DFT results

Cl substituting for Si at the (111) twin boundary in MnP-type NiSi, one solute atom per 1.14 nm² | DFT-PBEsol (remark: not checked against measurements) | segregation energy from a substitutional site in bulk NiSi (negative if bound) (most stable site) -0.61 eV